Calculated properties

PET-MAD-S 1.6 (machine-learned potential) gives Ag2ZnSnSe3S (Cm) an E_form of -0.45 eV atom⁻¹.

SevenNet-l3i5 (machine-learned potential) gives IrNi5 (Cmmm) (-2.25% biaxial strain in the (010) plane) a lowest q = 0 optical phonon frequency ν_opt (minus sign if imaginary) of 130.3 1/cm.

LDA predicts that RbYSSe (R3m) has an electron band mass of 0.48 m_0.

DSH gives PbTi2O5 (Pmmn) a calculated direct band gap of 5.006 eV.